Calculated properties

HSE06 hybrid DFT run on (110) B2 RhZn surface, d_slab = 14.7 Å (remark: doubtful: it includes the strain energy of another functional's geometry) finished: γ_surf = 1.79 J m-2
TM run on (010) ReFeP surface (Pnma, No. 62), d_slab = 3.7 Å (remark: doubtful: it includes the strain energy of another functional's geometry) finished: γ_surf = 2.83 J m-2
DFT (PBEsol) run on Ba2Cu3O5 (Immm), (010) surface, 3.9 Å film finished: γ_surf = 0.64 J m-2
PET-MAD-S 1.6 (machine-learned potential) run on CdZnS2 (Cm), (010) surface, 9.8 Å film finished: γ_surf = 0.48 J m-2
r2SCAN meta-GGA run on (111) ordered Mg₂Si₀.₂₅Sn₀.₇₅ surface (Pm3̄m, No. 221), d_slab = 7.7 Å finished: γ_surf = 0.54 J m-2
HSE12s run on (110) Ra₂TlTaO₆ surface (Fm3̄m, No. 225), d_slab = 9.0 Å (remark: doubtful: it includes the strain energy of another functional's geometry) finished: γ_surf = 1.11 J m-2
r²SCAN+rVV10 run on (101) Mg₄NiCu surface (P4/mcc, No. 124), d_slab = 6.0 Å finished: γ_surf = 1.21 J m-2
MACE-MPA-0 (machine-learned potential) run on (110) SnPtO₄ surface (I4₁md, No. 109), d_slab = 11.6 Å finished: γ_surf = 1.23 J m-2
PET-OMat-S (machine-learned potential) run on (110) Fe₂Co₅Ni₂Si surface (P4/mmm, No. 123), d_slab = 6.9 Å finished: γ_surf = 2.24 J m-2
PET-OMAD-S (machine-learned potential) run on (100) Mg₅LaY₂ surface (I4/mmm, No. 139), d_slab = 5.3 Å finished: γ_surf = 0.78 J m-2
r2SCAN meta-GGA run on (110) Co₃PdNi₂ surface (P4/mmm, No. 123), d_slab = 5.3 Å finished: γ_surf = 2.12 J m-2
PET-OMAD-S (machine-learned potential) run on (100) YZrAs surface (P4/nmm, No. 129), d_slab = 8.1 Å finished: γ_surf = 1.41 J m-2
BEEF-vdW run on (100) Sr₄SbBr₅ surface (C2/m, No. 12), d_slab = 9.2 Å (remark: doubtful: it includes the strain energy of another functional's geometry) finished: γ_surf = 0.19 J m-2
DFT (PBEsol) run on (100) MoRh₄Pt₄ surface (I4/mmm, No. 139), d_slab = 12.2 Å finished: γ_surf = 2.71 J m-2
DFT (PBEsol) run on (100) La₆ZnIn surface (I4/mmm, No. 139), d_slab = 13.2 Å finished: γ_surf = 0.79 J m-2
DFT-LDA run on (010) IrNi₅Zn₆ surface (Cmmm, No. 65), d_slab = 6.1 Å (remark: doubtful: it includes the strain energy of another functional's geometry) finished: γ_surf = 2.56 J m-2